Calculated properties

## monoclinic Ca₂PdZn (space group P2₁/m)
r2SCAN results
Pd 4d orbital occupancy per atom: 9.7
palladium 4d band centre (filled states only, Fermi level at zero): -3.05 eV
Zn 3d orbital occupancy per atom: 10
zinc 3d band centre (filled states only, Fermi level at zero): -7.47 eV

## trigonal Y₃Ga₅TiO₁₄ (space group P321)
r2SCAN results
Ti 3d orbital occupancy per atom: 1.9
mean energy of the filled titanium 3d states measured from the valence band edge: -2.83 eV
O 2p orbital occupancy per atom: 4.9
mean energy of the filled oxygen 2p states measured from the valence band edge: -1.90 eV

## Sc8IrIn2 (space group Immm)
r2SCAN results
Sc 3d orbital occupancy per atom: 1.8
scandium 3d band centre (filled states only, Fermi level at zero): -1.51 eV
Ir 5d orbital occupancy per atom: 8.0
iridium 5d band centre (filled states only, Fermi level at zero): -3.37 eV
In 5s orbital occupancy per atom: 1.2
indium 5s band centre (filled states only, Fermi level at zero): -6.08 eV

## rhombohedral NaAg₂ScBr₆ (space group R3)
r2SCAN+rVV10 results
Ag 4d orbital occupancy per atom: 9.9
mean energy of the filled silver 4d states measured from the valence band edge: -2.16 eV
Sc 3d orbital occupancy per atom: 1.5
Br 4p orbital occupancy per atom: 5.5
mean energy of the filled bromine 4p states measured from the valence band edge: -2.50 eV

## rhombohedral CaYMg₂Au₄ (space group R3̄m)
r2SCAN results
Y 4d orbital occupancy per atom: 2.5
yttrium 4d band centre (filled states only, Fermi level at zero): -2.78 eV
Au 5d orbital occupancy per atom: 9.8
gold 5d band centre (filled states only, Fermi level at zero): -4.80 eV

## C8H26Br6O4S4Te (space group P-1)
r2SCAN+rVV10 results
C 2p orbital occupancy per atom: 3.4
mean energy of the filled carbon 2p states measured from the valence band edge: -5.24 eV
H 1s orbital occupancy per atom: 0.6
mean energy of the filled hydrogen 1s states measured from the valence band edge: -5.53 eV
O 2p orbital occupancy per atom: 4.8
mean energy of the filled oxygen 2p states measured from the valence band edge: -3.94 eV

## tetragonal Ba₂Pd₄As₃P (space group P4̄m2)
r2SCAN results
Ba 5p orbital occupancy per atom: 6.0
barium 5p band centre (filled states only, Fermi level at zero): -13.13 eV
Pd 4d orbital occupancy per atom: 9.3
palladium 4d band centre (filled states only, Fermi level at zero): -3.25 eV
As 4s orbital occupancy per atom: 1.7
arsenic 4s band centre (filled states only, Fermi level at zero): -11.06 eV

## Ba4NiFe3O12 (space group R-3m)
r2SCAN+U results
O 2p orbital occupancy per atom: 5.1
oxygen 2p band centre (filled states only, Fermi level at zero): -2.84 eV